Relaxed structures from a DFT study of these cases:
- an O vacancy with added F near the interface of amorphous HfO2 on amorphous SiO2
- an O vacancy near the interface of amorphous HfO2 on amorphous SiO2

They can include metastable forms and reference structures, such as a clean host or a free molecule. Learned potentials proposed many of the starting structures, and made any amorphous part.

A periodic cell (FHf40O149Si35, net moment 1 μB), relaxed in r2SCAN:
225
Lattice="11 0 0 0 11 0 0 0 24.3671" pbc="T T T"
O 7.043 3.655 0.06
Si 8.01 2.347 0.177
Hf 8.068 7.319 0.173
Hf 3.35 10.753 0.22
O 1.24 3.244 0.565
O 0.866 8.724 0.649
O 7.052 1.224 0.912
Hf 4.351 7.583 0.883
O 9.322 2.752 1.086
Hf 10.601 4.578 1.142
O 6.263 7.995 1.189
O 1.674 0.276 1.28
O 8.734 5.746 1.446
O 9.059 8.694 1.399
Hf 7.272 10.056 1.437
Hf 10.849 10.422 1.43
O 3.517 9.292 1.849
O 4.018 0.892 1.867
O 9.006 0.097 2.051
Hf 2.273 2.11 2.071
O 0.662 5.833 2.257
O 4.166 3.376 2.512
O 3.448 6.696 2.451
Hf 5.665 1.953 2.695
O 0.143 1.358 2.926
O 5.865 10.787 2.925
O 7.38 3.016 2.96
Hf 9.221 1.868 3.12
O 0.217 9.179 3.062
O 9.822 4.078 3.246
Hf 7.933 4.975 3.212
Hf 1.612 7.595 3.189
O 7.487 9.045 3.245
O 1.524 3.437 3.411
Hf 9.369 8.348 3.452
Hf 3.732 10.443 3.495
O 5.996 5.503 3.601
Hf 4.029 5.095 3.662
O 2.547 0.995 3.918
Hf 0.395 4.981 4.32
O 8.11 0.586 4.414
O 8.348 6.66 4.376
O 10.934 7.08 4.372
O 2.787 8.742 4.427
O 5.342 1.714 4.621
O 2.218 5.964 4.579
Hf 6.714 10.039 4.756
Hf 1.123 1.965 4.985
O 9.98 2.251 5.2
O 4.73 10.167 5.195
O 3.892 3.894 5.316
O 7.63 4.379 5.446
O 9.123 9.189 5.364
O 6.171 8.166 5.462
O 4.505 6.292 5.561
O 0.31 0.129 5.737
Hf 6.573 6.207 5.673
O 1.284 3.85 5.825
O 10.147 5.227 6.024
Hf 9.267 0.299 6.051
Hf 9.799 7.263 6.138
Hf 4.138 8.364 6.096
Hf 4.457 2.221 6.331
O 2.45 1.646 6.61
Hf 9.05 3.569 6.591
Hf 2.744 5.164 6.556
F 7.264 10.524 6.761
O 8.262 1.744 7.099
O 8.034 6.744 7.072
O 0.431 8.037 7.096
O 2.777 9.755 7.319
Hf 0.815 10.047 7.318
O 3.13 7.04 7.411
O 4.961 0.57 7.505
O 5.896 2.952 7.614
O 9.756 10.377 7.793
O 3.412 3.715 7.941
O 5.081 8.763 7.884
O 10.972 3.026 8.009
O 1.244 5.498 8.025
O 5.798 5.79 8.115
Hf 6.718 1.131 8.361
Hf 1.829 2.264 8.478
O 8.759 4.213 8.509
O 0.888 0.482 8.744
Hf 1.664 7.399 8.769
Hf 4.026 10.344 8.909
Hf 7.787 6.049 8.959
Hf 5.079 4.074 9.242
Hf 10.814 4.63 9.22
O 9.775 6.476 9.296
Hf 4.904 7.391 9.33
O 3.362 1.297 9.463
O 0.42 8.951 9.53
O 3.176 8.504 9.633
O 6.104 10.486 9.599
O 8.451 1.22 9.676
O 6.943 7.636 9.796
Hf 10.063 10.869 9.759
O 3.776 5.812 9.917
O 5.987 2.24 10.04
O 6.85 4.677 10.236
O 1.384 3.544 10.262
O 1.074 6.293 10.498
Hf 7.991 3.007 10.624
O 9.063 9.302 10.648
O 9.855 3.752 10.924
Hf 10.413 7.701 10.882
O 3.984 3.655 11.014
Hf 7.054 9.373 10.999
O 10.812 0.914 11.204
O 3.875 10.591 11.24
O 5.119 8.343 11.279
Hf 4.168 1.674 11.377
Hf 2.582 5.089 11.448
Hf 0.282 2.642 11.9
O 8.987 6.672 11.912
Si 4.174 9.319 12.189
O 7.363 10.921 12.157
O 2.364 1.889 12.332
O 7.83 2.483 12.473
O 0.35 7.96 12.569
O 5.419 1.565 12.878
Si 6.989 1.209 13.047
O 1.054 4.376 12.965
O 3.488 5.932 12.991
O 7.265 8.235 12.983
O 2.928 8.711 13.013
Si 8.405 7.089 13.336
O 5.218 9.763 13.388
Si 1.851 1.449 13.845
O 0.334 1.959 13.792
O 1.967 10.877 14.004
Si 0.063 7.653 14.119
Si 6.161 8.696 14.147
O 9.662 4.187 14.246
O 7.723 5.892 14.175
O 9.46 7.84 14.318
Si 0.257 4.598 14.413
Si 4.325 6.062 14.36
O 5.358 7.333 14.405
Si 2.313 9.37 14.376
O 7.413 0.933 14.583
O 5.076 4.634 14.587
O 0.435 6.182 14.628
O 2.818 2.187 14.884
O 0.983 8.675 14.953
Si 8.422 4.779 15.136
O 7.037 9.404 15.308
O 3.412 9.332 15.559
O 7.235 3.829 15.734
O 3.471 6.309 15.735
O 0.723 3.924 15.805
Si 7.659 10.874 15.757
Si 5.616 3.932 15.953
O 4.961 2.476 16.266
O 9.211 10.928 16.256
Si 3.409 2.028 16.379
O 9.165 5.452 16.403
O 0.311 1.469 16.84
O 3.104 0.543 16.908
Si 3.368 9.969 17.044
O 6.839 0.303 17.072
Si 0.903 2.983 17.103
O 5.08 4.847 17.201
Si 4.208 6.228 17.186
O 2.507 2.957 17.358
O 5.325 7.376 17.429
Si 10.018 0.685 17.454
O 4.775 9.856 17.741
Si 8.958 5.742 17.971
O 2.366 9.11 17.975
O 9.154 1.84 18.229
O 7.645 6.594 18.172
Si 6.175 10.399 18.213
O 3.099 6.51 18.332
O 0.166 3.508 18.455
O 10.226 6.565 18.516
Si 6.454 7.543 18.579
O 7.022 9.062 18.566
O 10.403 10.618 18.618
O 8.719 4.37 18.781
Si 2.61 7.904 19.043
Si 9.698 3.131 19.06
O 5.973 0.299 19.516
O 1.234 7.628 19.778
Si 10.692 7.242 19.9
O 5.916 7.107 20.047
Si 9.904 10.216 20.115
O 3.671 8.388 20.182
O 9.874 8.606 20.227
O 8.426 10.786 20.413
Si 7.029 0.534 20.695
O 9.699 2.879 20.673
O 7.222 2.119 20.815
O 10.505 6.168 21.104
Si 4.739 7.547 21.073
O 10.898 10.88 21.212
Si 8.39 2.867 21.638
O 3.947 6.271 21.676
O 7.848 4.337 22.018
O 6.359 10.97 22.039
O 5.429 8.486 22.223
O 0.994 1.851 22.612
O 5.223 4.218 22.642
Si 0.422 0.318 22.671
Si 10.678 6.55 22.674
O 1.031 7.5 22.678
O 2.611 4.093 22.755
Si 3.891 5.129 22.847
O 8.586 2.044 23.039
Si 6.166 9.709 22.996
O 1.722 10.268 22.99
Si 6.704 4.62 23.148
O 9.428 7.41 23.155
Si 1.998 2.785 23.503
O 6.776 6.148 23.576
Si 1.603 8.669 23.598
O 10.799 5.285 23.685
O 3.21 8.608 23.839
O 7.538 9.314 23.764
O 10.448 0.022 23.899
O 3.14 1.78 24.071
O 3.935 5.905 24.256
O 5.305 10.246 24.282

A periodic cell (FHf40O149Si35, charge +1), relaxed in r2SCAN:
225
Lattice="11 0 0 0 11 0 0 0 24.3671" pbc="T T T"
O 7.043 3.679 0.084
Si 8.002 2.363 0.183
Hf 8.042 7.336 0.152
Hf 3.327 10.75 0.22
O 1.208 3.262 0.577
O 0.834 8.725 0.617
O 7.034 1.243 0.917
Hf 4.338 7.588 0.885
O 9.309 2.779 1.1
Hf 10.602 4.595 1.152
O 6.249 8.009 1.202
O 1.659 0.257 1.296
O 9.053 8.707 1.395
Hf 7.258 10.071 1.432
Hf 10.829 10.403 1.412
O 8.723 5.828 1.524
O 4.005 0.885 1.873
O 3.472 9.279 1.867
O 8.993 0.114 2.027
Hf 2.25 2.098 2.064
O 0.652 5.848 2.294
O 4.159 3.379 2.514
O 3.448 6.701 2.469
Hf 5.652 1.955 2.687
O 0.141 1.35 2.932
O 5.858 10.778 2.921
O 7.378 2.997 2.992
O 0.191 9.12 3.031
Hf 9.225 1.857 3.116
Hf 7.914 4.954 3.231
Hf 1.632 7.615 3.21
O 9.818 4.088 3.255
O 7.507 9.053 3.25
O 1.504 3.429 3.416
Hf 9.337 8.252 3.395
Hf 3.728 10.448 3.494
O 5.992 5.487 3.646
Hf 4.019 5.089 3.665
O 2.547 0.997 3.922
Hf 0.387 4.962 4.338
O 8.137 0.546 4.417
O 8.358 6.644 4.363
O 10.909 7.08 4.406
O 2.767 8.748 4.453
O 5.338 1.699 4.614
O 2.191 5.968 4.582
Hf 6.701 10.032 4.753
Hf 1.135 1.949 5.001
O 9.994 2.248 5.204
O 4.726 10.158 5.193
O 3.888 3.889 5.317
O 9.222 9.105 5.302
O 7.647 4.393 5.476
O 6.171 8.15 5.457
O 4.483 6.289 5.569
Hf 6.548 6.193 5.719
O 0.326 0.12 5.751
O 1.279 3.853 5.826
Hf 9.288 0.28 6.048
O 10.164 5.252 6.048
Hf 4.134 8.366 6.113
Hf 9.83 7.258 6.209
Hf 4.465 2.213 6.332
O 2.459 1.648 6.617
Hf 9.068 3.552 6.612
Hf 2.758 5.158 6.572
F 7.304 10.483 6.732
O 8.279 1.727 7.091
O 8.054 6.791 7.07
O 0.462 8.007 7.118
O 2.791 9.754 7.326
Hf 0.829 10.032 7.341
O 3.152 7.031 7.432
O 4.984 0.562 7.498
O 5.907 2.95 7.606
O 9.758 10.337 7.783
O 3.424 3.711 7.939
O 5.097 8.762 7.882
O 10.972 3.029 7.998
O 1.265 5.485 8.027
O 5.837 5.793 8.066
Hf 6.728 1.135 8.369
Hf 1.835 2.262 8.494
O 8.764 4.217 8.512
O 0.876 0.489 8.736
Hf 1.693 7.381 8.801
Hf 4.05 10.344 8.919
Hf 7.803 6.062 8.963
Hf 5.093 4.07 9.24
Hf 10.825 4.625 9.225
O 9.806 6.493 9.233
Hf 4.917 7.389 9.33
O 3.371 1.291 9.457
O 0.448 8.947 9.518
O 3.197 8.504 9.638
O 6.121 10.491 9.598
O 8.465 1.238 9.671
O 6.955 7.642 9.785
Hf 10.055 10.886 9.757
O 3.791 5.808 9.906
O 6.002 2.249 10.031
O 6.852 4.695 10.227
O 1.388 3.529 10.257
O 1.078 6.274 10.501
Hf 7.994 3.02 10.633
O 9.074 9.306 10.636
O 9.861 3.758 10.922
Hf 10.42 7.707 10.868
O 3.994 3.65 11.002
Hf 7.065 9.374 11.012
O 10.822 0.911 11.198
O 3.89 10.587 11.233
O 5.132 8.341 11.268
Hf 4.163 1.669 11.388
Hf 2.595 5.077 11.461
Hf 0.281 2.637 11.915
O 8.979 6.67 11.863
O 7.385 10.932 12.145
Si 4.186 9.312 12.186
O 2.366 1.892 12.332
O 7.837 2.49 12.475
O 0.356 7.949 12.549
O 5.429 1.562 12.867
Si 7 1.21 13.048
O 1.072 4.367 12.966
O 3.506 5.928 12.984
O 7.275 8.228 12.969
O 2.94 8.703 13.007
Si 8.41 7.068 13.303
O 5.24 9.756 13.374
O 0.339 1.944 13.793
Si 1.861 1.445 13.852
O 1.999 10.875 13.99
O 7.729 5.864 14.131
Si 0.073 7.646 14.104
Si 6.177 8.687 14.145
O 9.681 4.188 14.239
O 9.467 7.811 14.286
Si 0.275 4.598 14.42
Si 4.339 6.055 14.361
O 5.374 7.325 14.399
Si 2.325 9.366 14.372
O 7.417 0.927 14.581
O 5.083 4.625 14.582
O 0.464 6.182 14.618
O 2.824 2.194 14.883
O 0.98 8.684 14.929
Si 8.428 4.774 15.122
O 7.055 9.397 15.299
O 3.417 9.317 15.557
O 7.243 3.823 15.722
O 3.48 6.305 15.729
O 0.732 3.922 15.811
Si 7.667 10.869 15.758
Si 5.625 3.925 15.951
O 4.968 2.469 16.263
O 9.217 10.929 16.253
Si 3.416 2.024 16.38
O 9.156 5.469 16.385
O 0.315 1.468 16.843
O 3.103 0.533 16.89
Si 3.368 9.961 17.041
O 6.84 0.294 17.069
Si 0.911 2.979 17.112
O 5.088 4.844 17.195
Si 4.211 6.222 17.185
O 2.515 2.949 17.362
O 5.32 7.375 17.435
Si 10.021 0.683 17.456
O 4.772 9.854 17.746
Si 8.952 5.743 17.958
O 2.363 9.1 17.968
O 9.158 1.835 18.237
O 7.638 6.588 18.175
Si 6.174 10.395 18.213
O 3.096 6.499 18.328
O 0.171 3.504 18.462
O 10.219 6.565 18.509
Si 6.451 7.541 18.583
O 7.02 9.06 18.571
O 10.398 10.61 18.617
O 8.72 4.366 18.762
Si 2.603 7.894 19.037
Si 9.7 3.132 19.059
O 5.972 0.299 19.514
O 1.229 7.616 19.774
Si 10.685 7.239 19.892
O 5.915 7.109 20.055
Si 9.897 10.213 20.113
O 3.661 8.38 20.182
O 9.873 8.603 20.233
O 8.422 10.784 20.426
Si 7.024 0.534 20.696
O 9.689 2.893 20.676
O 7.214 2.12 20.824
O 10.487 6.167 21.103
Si 4.731 7.546 21.072
O 10.893 10.884 21.209
Si 8.38 2.875 21.638
O 3.945 6.271 21.689
O 7.829 4.341 22.027
O 6.345 10.977 22.043
O 5.412 8.487 22.233
O 0.982 1.863 22.618
Si 0.413 0.327 22.662
O 5.205 4.212 22.669
Si 10.659 6.566 22.665
O 1.023 7.499 22.663
O 2.592 4.105 22.773
Si 3.878 5.134 22.859
O 8.578 2.06 23.049
Si 6.144 9.717 22.995
O 1.719 10.28 22.987
O 9.412 7.432 23.149
Si 6.689 4.62 23.156
Si 1.972 2.8 23.513
O 6.76 6.15 23.588
Si 1.59 8.674 23.578
O 10.762 5.316 23.709
O 3.195 8.615 23.846
O 7.517 9.325 23.771
O 10.444 0.031 23.896
O 3.1 1.796 24.12
O 3.92 5.911 24.27
O 5.285 10.251 24.291

A periodic cell (FHf40O149Si35, charge +1), relaxed in HSE06:
225
Lattice="11 0 0 0 11 0 0 0 24.3671" pbc="T T T"
O 7.031 3.669 0.081
Hf 8.038 7.334 0.149
Si 7.998 2.363 0.184
Hf 3.332 10.753 0.222
O 1.198 3.264 0.573
O 0.825 8.743 0.595
O 7.039 1.244 0.927
Hf 4.335 7.589 0.879
O 9.302 2.787 1.098
Hf 10.597 4.604 1.149
O 6.244 8.014 1.191
O 1.67 0.253 1.307
O 9.038 8.703 1.395
Hf 7.262 10.07 1.432
Hf 10.839 10.405 1.404
O 8.727 5.829 1.533
O 4.01 0.891 1.875
O 3.492 9.287 1.859
O 9.001 0.11 2.019
Hf 2.253 2.1 2.06
O 0.654 5.841 2.3
O 4.163 3.385 2.526
O 3.449 6.702 2.468
Hf 5.651 1.958 2.695
O 0.14 1.343 2.933
O 5.861 10.783 2.923
O 7.38 2.996 2.997
O 0.193 9.102 3.012
Hf 9.228 1.852 3.107
O 9.821 4.083 3.25
Hf 7.92 4.947 3.242
Hf 1.634 7.605 3.222
O 7.508 9.058 3.25
O 1.499 3.42 3.415
Hf 9.338 8.255 3.392
Hf 3.729 10.45 3.489
Hf 4.029 5.097 3.673
O 6.002 5.492 3.654
O 2.547 1 3.916
Hf 0.392 4.955 4.33
O 8.146 0.542 4.414
O 8.36 6.651 4.364
O 10.912 7.077 4.402
O 2.772 8.749 4.445
O 5.331 1.698 4.618
O 2.196 5.964 4.582
Hf 6.7 10.035 4.749
Hf 1.136 1.946 4.997
O 9.995 2.248 5.203
O 4.726 10.151 5.183
O 3.897 3.899 5.325
O 9.236 9.1 5.299
O 7.659 4.402 5.471
O 6.172 8.158 5.465
O 4.491 6.296 5.567
Hf 6.558 6.206 5.71
O 0.325 0.127 5.759
O 1.284 3.853 5.819
Hf 9.289 0.29 6.049
O 10.171 5.25 6.035
Hf 4.135 8.37 6.116
Hf 9.833 7.255 6.199
Hf 4.465 2.217 6.336
O 2.461 1.654 6.619
Hf 9.078 3.558 6.61
Hf 2.759 5.156 6.573
F 7.314 10.49 6.721
O 8.282 1.736 7.09
O 8.064 6.782 7.071
O 0.457 8.011 7.117
O 2.787 9.745 7.333
Hf 0.825 10.035 7.345
O 3.157 7.026 7.431
O 4.986 0.567 7.502
O 5.904 2.95 7.613
O 9.767 10.351 7.784
O 3.427 3.711 7.942
O 5.092 8.763 7.886
O 10.987 3.038 8.01
O 1.268 5.492 8.027
O 5.841 5.795 8.086
Hf 6.728 1.141 8.375
Hf 1.841 2.264 8.498
O 8.781 4.23 8.507
O 0.88 0.492 8.738
Hf 1.697 7.386 8.793
Hf 4.053 10.343 8.919
Hf 7.808 6.06 8.966
Hf 5.099 4.071 9.248
Hf 10.835 4.633 9.234
O 9.809 6.493 9.25
Hf 4.921 7.389 9.334
O 3.374 1.289 9.468
O 0.452 8.948 9.515
O 3.203 8.501 9.638
O 6.123 10.494 9.595
O 8.465 1.241 9.668
O 6.955 7.642 9.785
Hf 10.063 10.895 9.759
O 3.808 5.805 9.921
O 6.009 2.254 10.033
O 6.866 4.688 10.224
O 1.394 3.538 10.267
O 1.088 6.279 10.495
Hf 8 3.015 10.64
O 9.083 9.313 10.632
O 9.868 3.752 10.921
Hf 10.426 7.713 10.87
O 3.995 3.647 11.006
Hf 7.07 9.373 11.006
O 10.822 0.924 11.197
O 3.898 10.589 11.239
O 5.137 8.352 11.269
Hf 4.165 1.669 11.397
Hf 2.605 5.083 11.466
Hf 0.291 2.643 11.92
O 8.983 6.68 11.86
O 7.386 10.925 12.142
Si 4.193 9.318 12.192
O 2.37 1.893 12.35
O 7.847 2.477 12.475
O 0.363 7.929 12.553
O 5.443 1.558 12.863
Si 7.009 1.201 13.046
O 1.068 4.37 12.976
O 3.514 5.924 12.996
O 7.28 8.225 12.963
O 2.944 8.719 13.013
Si 8.414 7.067 13.299
O 5.245 9.751 13.38
O 0.341 1.96 13.8
Si 1.853 1.443 13.863
O 1.956 10.871 13.983
O 7.737 5.861 14.118
Si 0.074 7.635 14.106
Si 6.188 8.684 14.14
O 9.681 4.189 14.267
O 9.471 7.807 14.28
Si 0.274 4.593 14.433
Si 4.35 6.058 14.368
O 5.386 7.325 14.396
Si 2.311 9.373 14.372
O 7.434 0.916 14.573
O 5.088 4.628 14.592
O 0.46 6.175 14.63
O 2.823 2.161 14.905
O 0.978 8.673 14.929
Si 8.424 4.786 15.13
O 7.074 9.391 15.286
O 3.394 9.349 15.562
O 7.243 3.833 15.728
O 3.504 6.315 15.739
Si 7.679 10.861 15.749
O 0.735 3.922 15.824
Si 5.627 3.926 15.958
O 4.968 2.474 16.266
O 9.224 10.929 16.256
Si 3.421 2.022 16.399
O 9.128 5.505 16.389
O 0.321 1.469 16.845
O 3.124 0.543 16.941
O 6.838 0.277 17.05
Si 0.916 2.976 17.12
Si 3.368 9.967 17.054
O 5.09 4.835 17.204
Si 4.233 6.222 17.193
O 2.518 2.952 17.369
O 5.362 7.351 17.441
Si 10.03 0.683 17.456
O 4.782 9.826 17.732
Si 8.965 5.746 17.969
O 2.37 9.107 17.985
O 9.168 1.83 18.236
Si 6.177 10.384 18.198
O 3.122 6.515 18.33
O 7.67 6.595 18.251
O 0.182 3.488 18.475
O 10.243 6.551 18.512
Si 6.467 7.541 18.604
O 7.025 9.06 18.573
O 10.413 10.615 18.615
O 8.736 4.356 18.743
Si 2.615 7.897 19.044
Si 9.706 3.124 19.06
O 5.982 0.3 19.49
O 1.244 7.599 19.773
Si 10.701 7.235 19.891
O 5.914 7.124 20.07
Si 9.91 10.214 20.106
O 3.66 8.382 20.197
O 9.898 8.607 20.218
O 8.432 10.777 20.411
Si 7.029 0.516 20.677
O 9.675 2.891 20.676
O 7.211 2.098 20.828
O 10.492 6.176 21.107
Si 4.727 7.544 21.082
O 10.896 10.887 21.207
Si 8.369 2.864 21.638
O 3.945 6.262 21.684
O 7.811 4.326 22.022
O 6.345 10.938 22.008
O 5.403 8.467 22.256
O 1 1.866 22.605
Si 0.427 0.334 22.654
O 5.198 4.209 22.672
Si 10.658 6.58 22.666
O 1.016 7.517 22.657
O 2.593 4.105 22.778
Si 3.876 5.133 22.857
Si 6.141 9.707 22.99
O 1.73 10.289 22.976
O 8.569 2.06 23.052
O 9.405 7.434 23.145
Si 6.682 4.61 23.156
Si 1.97 2.804 23.517
O 6.766 6.133 23.596
Si 1.588 8.689 23.567
O 10.766 5.338 23.715
O 7.511 9.321 23.772
O 10.465 0.048 23.892
O 3.187 8.623 23.852
O 3.089 1.807 24.142
O 3.918 5.917 24.262
O 5.285 10.267 24.27
